* TaGe (P6₃/mmc): DFT (PBE) density of states within about 0.2 eV of the Fermi energy 0.838 states/eV per atom, ⟨vF⟩ 4.096 10⁵ m/s